Computed values

Formula	Space group	Theory	Remark	Excess enthalpy over a mechanical mixture of P4/mmm Ba2ZrTiO6 and P4/mmm Sr2ZrTiO6 [meV per atom]
BaSrZrTiO6	Pmmm	PBEsol+U	doubtful: it includes the strain energy of another functional's geometry	2.206